{"formula": "Ga4TeSeS2", "sg": "P3m1", "xc": "r²SCAN+D3(BJ)", "electron effective mass [electron masses]": 0.17}
{"formula": "NaScSe2O6", "sg": "Pnma", "xc": "DFT (PBEsol)", "electron effective mass [electron masses]": 3.28}